An O atom (bonded to 3 In and 2 Ga; 3.79 Å from the defect) at an O vacancy (charge 0; the missing O was bonded to 2 In, 1 Ga and 1 Zn; nearest metals In at 2.1 Å, Zn at 2.2 Å, In at 2.3 Å, Ga at 2.4 Å and Zn at 3.3 Å) in amorphous form of InGaZnO4 was studied in r²SCAN (remark: not checked against measurements; a learned potential made the glass; with the core hole its sign may differ), where its initial-state ΔBE(O 1s) vs. the O mean in the defect-free film equals 0.62 eV and its initial-state chemical shift of the O 1s XPS binding energy from the same atom's defect-free value equals 0.17 eV.